Computed values

[r²SCAN+rVV10] vacancy-ordered double perovskite rubidium hexabromostannate: mean Bader basin volume (Rb) = 29.2 Å³, mean Bader basin volume (Sn) = 14.3 Å³, mean Bader basin volume (Br) = 37.3 Å³
[DFT-HSE06] ErLa2Rb3Se6 in C2/m (remark: 4f levels left out): calculated least direct gap = 3.22 eV
[DFT-r2SCAN] Sc8C3ON3 in R-3m: electrons per atom (filled shells, N 2p) = 4.3, band centre from the Fermi level (filled shells, N 2p) = -2.87 eV
[DFT-r2SCAN] PdSb2Y in P4/nmm, 121Sb Mössbauer spectroscopy: mean isomer shift against InSb = -0.23 mm/s